At the PBEsol on HSE06 geometries level, the B-As pair (B_C–As_Si) in 4H-SiC (4H polytype, charge state +1, spin-1/2, kk configuration with the C and Si sites both quasi-cubic, near-C1 symmetry) (remark: probably depends on the cell's size) shows a sum of As atomic spin populations of 0.00 electrons, a sum of B atomic spin populations of 0.19 electrons, a sum of C atomic spin populations of 0.65 electrons and a sum of Si atomic spin populations of 0.16 electrons.

According to r2SCAN on HSE06 geometries, the Zn-Ga pair (Zn_Ga–Ga_As) in cubic GaAs (q = 0, S = 1/2, approximate Cs symmetry) (remark: probably depends on the cell's size) has a sum of As atomic spin populations of 0.47 electrons, a sum of Ga atomic spin populations of 0.53 electrons and a sum of Zn atomic spin populations of 0.00 electrons.

According to hybrid DFT (HSE06), an As substitutional on Ga in monoclinic Ga2O3 (defect charge +1, S = 1/2, Ga position (4 × O, d_avg = 1.84 Å), ~Cs point symmetry) (remark: this charge is never the stable one) has a sum of As atomic spin populations of 0.32 electrons, a sum of Ga atomic spin populations of 0.04 electrons and a sum of O atomic spin populations of 0.64 electrons.